Calculated properties

* cobalt disilicide (CoSi$_{2}$) (Fm$\bar{3}$m), single additional Cl atom, having taken the site of one Co, which it pushed off: r²SCAN (remark: probably only metastable against splitting into two defects) displacement of the Cl atom from the nearest ideal Co lattice site 0.39 angstrom